Calculated properties

DFT-r2SCAN gives a nanosheet of Hf2TiSnS8 [Cm, No. 8] (2-layer-thick film) an effective mass of electrons of 0.38 m₀.
rev-vdW-DF2 predicts that H5AsP2O10 [P-1] has an effective mass of electrons of 1.00 m₀.
DFT-PBE predicts that Cs2Pb2Cl3IBr2 [Pmm2, No. 25] has an effective mass of electrons of 0.26 m₀.
DFT-r2SCAN gives In2Ga2AlP5 [Cm, No. 8] an effective mass of electrons of 0.34 m₀.
DFT-PBE gives Sr2CaMgC4O12 [Pm, No. 6] an effective mass of electrons of 1.77 m₀.
RPBE predicts that CuGaPCl [R3m, No. 160] has an effective mass of electrons of 0.18 m₀.
PBE+D3(BJ) gives a sheet of WMoSSe3 [Cm] (1 layer) (remark: doubtful) an effective mass of electrons of 0.51 m₀.
optB88-vdW gives a nanosheet of WSSe [P-3m1, No. 164] (4-layer-thick film) an effective mass of electrons of 0.58 m₀.
DFT (LDA) predicts that LaYGa2O6 [I-42m, No. 121] has an effective mass of electrons of 0.81 m₀.
PBE+D3(BJ) predicts that Zr3S4Se2 [C2/m] (remark: doubtful) has an effective mass of electrons of 0.52 m₀.
DFT (LDA) gives AlInGaPSb2 [C2221, No. 20] (remark: doubtful: the gap is so narrow that the bands may be inverted) an effective mass of electrons of 0.04 m₀.
r²SCAN+rVV10 predicts that a sheet of InGaSe3 [R3m] (1 layer) has an effective mass of electrons of 0.16 m₀.
DFT (LDA) gives ordered Al0.5Ga0.5N [R-3m, No. 166] (remark: doubtful) an effective mass of electrons of 0.31 m₀.
DFT-r2SCAN gives a nanosheet of germanium telluride (remark: doubtful) an effective mass of electrons of 0.10 m₀.
PBE+D3(BJ) predicts that a sheet of beta-GaS [P63/mmc] (3 layers) has an effective mass of electrons of 0.51 m₀.
DFT-r2SCAN gives Al4SnGeSi2O14 [Cm, No. 8] an effective mass of electrons of 0.47 m₀.